{"compound": "fivefold site of GaF3(01-12)", "system": "ligand transfer F* + Ga(CH3)3 → CH3* + GaF(CH3)2, which hands CH3 to a top Ga atom (originally bonded to 5 F), surface area of 2.01 nm² per cell", "method": "r²SCAN+rVV10", "zero-point correction to ΔEr, non-interacting reactants to non-interacting products [eV]": 0.01}
{"compound": "Ia-3 In2O3 with 9.5×10²⁰ Bi atoms/cm³ occupying 3.12% of the In positions", "system": "ordered neutral dopants, site CN = 6 (O neighbors), undoped-host lattice (r2SCAN), site sym. -3, w/o SOC", "method": "r²SCAN", "remark": "not checked against measurements; another form is close in energy, and other methods may prefer it", "energy separation of filled and empty bands in the doped crystal at the calculated k-points [eV]": 1.120}
{"compound": "cassiterite (SnO2)", "system": "Li at an interstitial site (Li_i), +1 charge state, excluding phonon scattering by free carriers, isotropic average", "method": "r²SCAN + T-matrix and Boltzmann transport", "remark": "this method missed its lab check on dopants that give free carriers; the defect's scattering is probably a little low", "lattice thermal conductivity κL (300 K, 1e17 defects/cm³) [W/m·K]": 47.1, "lattice component of the thermal conductivity at 300 K with 1 × 10¹⁸ defects per cm³ [W/m·K]": 47.0, "phonon thermal conductivity at 300 K and a defect density of 1 × 10¹⁹ cm⁻³ [W/m·K]": 46.2, "phononic thermal conductivity at 300 K with 1 × 10²⁰ defects per cubic centimeter [W/m·K]": 40.0, "lattice part of the thermal conductivity at 300 K with 1 × 10²¹ defects per cm³ [W/m·K]": 23.4}
{"compound": "silicon nitride wet-etch step in which water, aided by NH3, cleaves the Si-N bond of the model cluster Si(NHSiH3)2(NH2)-NHSiH3 in aqueous solution", "system": "3 additional explicit H₂O, etchant at 1 mol L⁻¹, associative reaction path", "method": "PBE0-D3(BJ)/SMD//B3LYP-D4", "remark": "this method missed its lab check", "reactant-complex free energy at 25 °C, referenced to the free reactants [kJ mol⁻¹]": 14.9, "activation free energy ΔG‡ from the isolated reactants to TS1 at 25 °C (H transfer with formation of the Si-O bond) [kJ mol⁻¹]": 57.6, "G(first intermediate, adduct) − G(separated reactants) at 25 °C [kJ mol⁻¹]": 59.9, "free energy of the hydrogen-transfer transition state TS2 with respect to the isolated reactants at 25 °C [kJ mol⁻¹]": 60.2, "ΔG(IM2) relative to isolated reactants (adduct, T = 25 °C) [kJ mol⁻¹]": 10.4, "free energy of the H-transfer transition state TS3 relative to the isolated reactants at 25 °C [kJ mol⁻¹]": 56.8}
{"compound": "single B atom on free-standing single-layer 1H-WS2 with a monovacancy in the upper S plane", "system": "final site for approach from below", "method": "r²SCAN+rVV10", "remark": "bonds of the sheet break open", "calculated Γ-point energy gap Eg in a supercell with 80 sheet atoms [eV]": 0.76}
{"compound": "solid Cr(C5Me5)(C6H10)(NO) (C6H10 has SMILES C=C(C)C(=C)C)", "system": "molecular crystal, SG P21/c, 4 f.u./primitive cell", "method": "rev-vdW-DF2", "remark": "this method missed its lab check on differences between like compounds; this functional's sublimation energies depend on the pseudopotentials", "static energy of sublimation ΔE_sub, phonons and molecular vibrations excluded [kJ mol⁻¹]": 111.1, "approximate solid-to-gas enthalpy change at 298 K (static energy change − 2RT) [kJ mol⁻¹]": 106.2, "rigid-molecule static sublimation energy (in-crystal molecular geometry) [kJ mol⁻¹]": 114.1, "conformational energy change from the in-crystal to the relaxed gas-phase geometry [kJ mol⁻¹]": -3.0}
{"compound": "Ta2N", "space_group": "P-31m", "system": "interstitial Ar, most stable site, Ar next to 6 Ta and 6 N, host Ta displaced off the lattice sites", "method": "r²SCAN", "QTAIM atomic charge q(Ar) [e]": -0.34, "Ar Bader volume [Å^3]": 13.3}
{"compound": "α-cristobalite SiO2(101) with 4.9 single silanols per nm²", "system": "Cl atom (bonded to W; accepting an H bond from O; one of 2 alike) of intact adsorbed WCl5, coverage 0.61 per nm²", "method": "HSE06 ΔSCF on r²SCAN+rVV10 geometries", "remark": "its lab check passed, but had no case like this", "Cl 2p3/2 core-level binding energy (CLBE, from the surface's pre-adsorption vacuum level, aligned to one measured peak) [eV]": 204.42}
{"compound": "reaction Ir(CH2CHCH2)(CH2CCH2)* → Ir(CH2CHCH2)* + CH2CCH2* on Si-terminated IrSi(011) (axes b < a < c) precovered with 15.3 Si per nm²", "system": "in-plane cell area 1.57 nm²", "method": "RPBE//rev-vdW-DF2", "remark": "the surface itself rearranges; an adsorbed state may be short-lived; the saddle has no imaginary mode on a rigid slab; the layer is metastable; the saddle is mainly another motion than the bond's breaking", "reverse barrier referenced to the products adsorbed separately [eV]": 2.19}
{"compound": "reaction IrCp(CO)2* → IrCp(CO)* + CO* on Ir(111) precovered with 5.6 CO per nm²", "system": "in-plane cell area 1.61 nm²", "method": "r²SCAN+rVV10//rev-vdW-DF2", "remark": "the same calculation in rev-vdW-DF2 missed its lab check on clean surfaces' barriers; it binds differently on the clean surface", "ΔETS relative to the clean surface (gas-phase reference for both) [eV]": 0.91}
{"compound": "H-covered InN(000-1)", "system": "reaction AlCH3(g) + H* → AlH(CH3)* (insertion in a surface bond) at a surface N atom, H on three top atoms in four, 1.30 nm² cell", "method": "r²SCAN+rVV10", "transition-state interatomic distance of the Al–N bond made in the reaction [Å]": 1.98, "transition-state interatomic distance of the Al–H bond made in the reaction [Å]": 1.76, "d(N–H) at the TS (bond cleaved) [Å]": 1.44, "lower bound on ν‡ (imaginary mode, absolute value) [1/cm]": 1308}
{"compound": "GaAs", "system": "Ir-for-Ga substitution (IrGa), total spin moment of 0 μB in the +2 charge state and 1 μB in the +1 charge state", "method": "HSE", "remark": "such values missed their lab check", "PL band width W(0 K) for electron capture by the +2 state [eV]": 0.12}
{"compound": "fragmentation of surface-bound Mo(NH2)(HI)I2 into surface-bound Mo(NH2)I2 and HI on the (001) face of beta-Mo2N terminated by molybdenum and nitrogen", "method": "rev-vdW-DF2", "Mo–I distance in the transition state, breaking bond [Å]": 3.58, "abs(ν_imag) at the TS, rigid slab [1/cm]": 45, "q_ads(TS), net Bader charge [e]": -0.83, "zero-point vibrational energy correction to the forward reaction barrier [eV]": -0.03}
{"compound": "(0001) surface of GaN with an Cl : top-Ga ratio of 3 : 4", "system": "reaction Ga* + Cl* + Htfac(g) → Ga(tfac)* + HCl(g) (tfac = trifluoroacetylacetonate) at a top Ga atom (originally bonded to 3 N and 2 Cl), surface area of 1.05 nm² per cell", "method": "r²SCAN+rVV10", "remark": "not checked against measurements; the polar slab has an unscreened field", "ligand-uptake reaction energy [eV]": 0.01}
{"compound": "O interstitial near the polar-face interfaces of SiO2 on 4H-SiC, model 3", "system": "5.6 Å into 4H-SiC from interface 1, Si face (0001) of 4H-SiC against SiO2, bonded to 1 C + 2 Si at charge +2 and to 4 Si at charge -2", "method": "HISS", "remark": "one site in one model; a metastable level in HSE06; a charge may be bound only by the small cell; its depth differs with its charge; the same calculation in HSE06 missed its lab check", "-1/-2 CTL referenced to the 4H-SiC VBM [eV]": 2.09}
{"compound": "reaction Pt(MeCp)(CH3)3(g) + 9 HCOOH(g) → Pt(s) + 18 CO(g) + 17 H2(g)", "method": "RPBE//rev-vdW-DF2", "remark": "this method missed its lab check, putting depositions too far uphill", "electronic energy of reaction [eV]": 18.97, "reaction free energy at 200 °C with each gas at 1 bar [eV]": -1.36, "reaction free energy at 300 °C with each gas at 1 bar [eV]": -4.71, "reaction free energy at 400 °C with each gas at 1 bar [eV]": -8.09}